{"formula": "gas-phase reaction Ru(EtCp)(dmpd) + C6H5OH → Ru(OC6H5)(EtCp) + Hdmpd", "case": "second reactant: a molecular model of a phenolic hydroxyl; surface modeled: an oxidised carbon mask, or a resist; Hdmpd: 2,4-dimethyl-1,3-pentadiene, dmpd: 2,4-dimethylpentadienyl", "xc": "PW6B95-D3(BJ)//ωB97X-D3(BJ)", "remark": "not checked against measurements; the saddle lies below the separated products; part of the path wasn't followed, so the barrier may be higher", "activation enthalpy at 298 K relative to the separated reactants on the singlet surface [kJ mol⁻¹]": 68.6}
{"formula": "gas-phase reaction InI3 + HF → InFI2 + HI", "xc": "ωB97M-V", "remark": "not checked against measurements; the saddle lies below the separated products; the barrier from the reactants' complex may be much higher", "ΔH‡ (298 K), one step, relative to separated reactants [kJ mol⁻¹]": 44.7, "ΔG‡ (298 K, 1 bar), one step, relative to separated reactants [kJ mol⁻¹]": 83, "ΔG‡ (500 K, 1 bar), one step, relative to separated reactants [kJ mol⁻¹]": 110, "ΔG‡ (700 K, 1 bar), one step, relative to separated reactants [kJ mol⁻¹]": 137, "single-step activation entropy from isolated reactants at T = 298 K, p = 1 bar [J/(mol K)]": -128}